DFT results

Q: What does DFT (PBEsol) give for Ni2Cu5 (R-3m)?
A: The formation energy per atom is 0.01 eV atom⁻¹.

Task: estimate the PET-MAD-S 1.6 (machine-learned potential) result for Ga5N2PAs2 (Imm2).
Answer: formation energy per atom -0.31 eV atom⁻¹

Q: What does DFT (LDA) give for W₄SeTe₇ (P3m1) (remark: doubtful: it includes the strain energy of another functional's geometry)?
A: The formation energy per atom is -0.15 eV atom⁻¹.

Q: What does PET-OMAD-S (machine-learned potential) give for Pd₅GeP (P4/mmm)?
A: The formation energy per atom is -0.50 eV atom⁻¹.

Q: What does BLYP give for ZrVNi2Si4 (P4mm) (remark: doubtful: it includes the strain energy of another functional's geometry)?
A: The formation energy per atom is -0.30 eV atom⁻¹.

Task: estimate the PET-OMat-S (machine-learned potential) result for Ba₂Mg₆Si₂Ge (Imm2).
Answer: formation energy per atom -0.26 eV atom⁻¹

Task: estimate the hybrid DFT (HSE06) result for Mo₂Ru₃Ni₃ (P6̄m2) (remark: doubtful: it includes the strain energy of another functional's geometry).
Answer: formation energy per atom 0.03 eV atom⁻¹

Task: estimate the hybrid DFT (HSE06) result for Sr2CoZnO2Te2 (P3m1).
Answer: formation energy per atom -1.75 eV atom⁻¹